Calculated properties

wurtzite ZnO (space group P63mc), Li on Zn's site next to a vacancy of Zn, charge -2, spin 1/2, about C1 symmetry, nucleus: Zn with 4 O at 1.93 to 1.98 Å, 1.97 Å from the atom with the most spin by hybrid DFT (HSE06) -> C_Q(⁶⁷Zn) 9.88 MHz, η_EFG 0.35, atomic spin population (Voronoi partitioning) 0.007 electrons, spin-up minus spin-down s occupation in the atom's PAW sphere -0.005 electrons, atomic p spin population ρ_p (PAW sphere) -0.007 electrons, atomic d spin population ρ_d (PAW sphere) 0.018 electrons